First-principles data

DFT (r2SCAN) gives iridium-193 Mössbauer spectra of IrCu<sub>2</sub>Na<sub>3</sub>O<sub>6</sub> (C2/m, No. 12) an isomer shift against Ir metal (Ir) of -0.14 mm/s.